DFT results

1. rutile TiO₂: RPBE bulk modulus B 189 GPa [experiment: bulk modulus = 222 GPa (rutile, isothermal, K' fixed at 4, high-pressure compression)]
2. AgCd2GaS4 [Pmn21]: DFT-r2SCAN atomization energy per atom 3.17 eV/atom
3. double perovskite Sr₂InNbO₆ [P2₁/c, no. 14]: RPBE formation energy per atom -2.42 eV/atom
4. scheelite-type NaIO₄: HSEsol calculated minimum direct band gap 4.06 eV